At the r2SCAN+D4 level, MgZn3Si2O8 (space group Cm) shows an electron band mass of 0.33 m0.

At the DFT-PBEsol level, CdZn4Se4Te (space group R3m) (under an applied pressure of 2 GPa) shows a lowest q = 0 optical phonon frequency ν_opt (minus sign if imaginary) of 21.47 1/cm.

At the r2SCAN+rVV10 level, Pd5InSb (space group P4/mmm) shows a density of states within about 0.2 eV of the Fermi energy of 0.186 states/eV per atom.

According to rev-vdW-DF2, Co3Al (space group Fm-3m) has a lowest q = 0 optical phonon frequency ν_opt (minus sign if imaginary) of 236.5 1/cm.

According to DFT (r2SCAN), VW3 (space group Fm-3m) has a density of states within about 0.2 eV of the Fermi energy of 0.390 states/eV per atom, a mean magnitude of the group velocity on the Fermi surface of 7.257 10⁵ m/s, a directionally averaged bare plasma frequency of 6.870 eV and a ⟨ρλ⟩ (orientational average) of 9.305 10⁻¹⁶ Ω m².

According to TM, In2Ga4PAs5 (space group Pmm2) (-2.4% [001] uniaxial strain) has a calculated Eg of 0.54 eV.

At the GW (G₀W₀@r2SCAN) level, Cs2Cd2SSe2 (space group C2/m) (+1% equibiaxial strain in (100)) shows a calculated Eg of 2.67 eV.

According to PBEsol+SOC, MnS2 (space group R-3m) (+3.6% equibiaxial strain in (0001)) has a maximum site-projected spin moment of 3.019 μ_B and a largest magnitude of the atomic orbital moment μL of 0.002 μ_B. As measured, unstrained MnS2 (Pa-3) has an ordered moment of 5 μB (for Mn, 4.2 K).

According to hybrid DFT (HSE06), Ti6O (space group P-31m) (ε_biax = +2% in the (11-20) plane, all other strains zero) has a calculated Eg of 0.00 eV.

At the BLYP level, Ga4Se2TeS3 (space group P1) shows a mh* (harmonic average over directions) of 0.838 m0.

According to DFT-PBEsol, IrO2 (space group P42/mnm) (+2% uniaxial strain along [100], other dimensions held) has a calculated Eg of 0.00 eV. When unstrained IrO2 (rutile, P42/mnm) is measured, the band gap is 0 eV (metallic, no gap).

According to DFT (r2SCAN), ScTiP2 (space group R-3m) (under an applied pressure of 15 GPa) has a volumetric change of -9.669 %.

At the PET-MAD-S 1.6 (machine-learned potential) level, In2Ga3AlNP5 (space group Cm) shows a bulk modulus of 82 GPa.

According to hybrid DFT (HSE06), ZnS (space group P3m1) (+2.4% biaxial strain in the (0001) plane, other dimensions held) has a calculated direct band gap of 3.147 eV. In the lab, unstrained ZnS (zincblende, F-43m) shows a band gap of 3.54 eV (300 K, direct).

At the DFT (r2SCAN) level, BaCaNi (space group P2_1/m) (+2% [100] uniaxial strain, lateral dimensions fixed) shows a calculated Eg of 0.00 eV.

At the PET-MAD-S 1.6 (machine-learned potential) level, SnGe5S2Te4 (space group Cm) (-1% [100] uniaxial strain) shows a cell volume per atom of 26.7 Å3/atom.

According to hybrid DFT (HSE06), BaWO3 (space group Pm-3m) has a lowest q = 0 optical phonon frequency ν_opt (minus sign if imaginary) of 126.7 1/cm.

At the DFT-PBEsol level, La6MoSe12 (space group R-3) shows a single-crystal elastic constant C44 of 19.70 GPa, a Poisson's ratio from the Hill-averaged bulk and shear moduli of 0.320, a speed of sound (longitudinal, polycrystalline) of 3.562 km s⁻¹, a polycrystalline transverse sound velocity of 1.832 km s⁻¹ and a Debye temperature (elastic) of 200.1 K.

At the hybrid DFT (HSE06) level, ZrRuAl2 (space group F-43m) shows a calculated direct band gap of 0.652 eV.

At the DFT (LDA) level, Pt3Au2 (space group P-3m1) (+1% biaxial strain in the (11-20) plane) shows a density of states within about 0.2 eV of the Fermi energy of 0.982 states/eV per atom.

At the hybrid DFT (HSE06) level, PdCuO2 (space group C2/m) shows a calculated direct band gap of 1.362 eV.

According to hybrid DFT (HSE06), Cs2Ga2As2O (space group C2/m) (under +2.25% shear between [100] and [010]) has a calculated Eg of 1.65 eV.

According to HSE06+D3(BJ), Sb (space group C2/m) has a highest zone-center phonon frequency of the computed cell of 157.1 1/cm.

At the DFT-PBEsol level, HfZn (space group P4/nmm) (remark: without LO-TO splitting) shows a highest Γ-point phonon frequency of 180 1/cm.